## PtBr<sub>2</sub>I<sub>2</sub> [C2/m], Cr<sub>Pt</sub> center, 1 out of 5
LDA results
remark: doubtful: the moment doesn't fit the electron count, so bands are partly filled on this k-mesh
total magnetic moment per cell: 2.119 μ_B
maximum local spin moment: 2.849 μ_B

## HfS3 [P21/m], Ru substituting for S (site 2 of 3), 4.17% Ru
PBEsol results
total magnetic moment per cell: 2 μ_B
maximum local spin moment: 1.266 μ_B

## SrGd<sub>2</sub>O<sub>4</sub> [Fd-3m], Gd<sub>Sr</sub><sup>0</sup> center, cell size N<sub>atoms</sub> = 28
r²SCAN results
remark: doubtful
total magnetic moment per cell: 62.89 μ_B
maximum local spin moment: 6.923 μ_B

## ScIn<sub>2</sub>CrS<sub>6</sub> [R3], Cr<sub>Sc</sub><sup>0</sup> center, cell size N<sub>atoms</sub> = 40
r2SCAN+rVV10 results
total magnetic moment per cell: 15 μ_B
maximum local spin moment: 2.946 μ_B

## monoclinic indium orthotantalate, Zn<sub>In</sub> center, 1 out of 4
r²SCAN results
total magnetic moment per cell: 1 μ_B
maximum local spin moment: 0.123 μ_B

## InNbO4 [Pnc2], neutral In-on-Nb antisite, 24-atom cell
LDA results
total magnetic moment per cell: 1.998 μ_B
maximum local spin moment: 0.440 μ_B

## Li4Ca3Si2N6 [C2/m], neutral N interstitial, 30-atom cell
r2SCAN+D3(BJ)-ATM results
total magnetic moment per cell: 1 μ_B
maximum local spin moment: 0.215 μ_B

## RuPb<sub>3</sub>O<sub>6</sub> [Cmc2<sub>1</sub>], H<sub>i</sub><sup>0</sup> center, cell size N<sub>atoms</sub> = 40
rVV10 results
total magnetic moment per cell: 7 μ_B
maximum local spin moment: 0.825 μ_B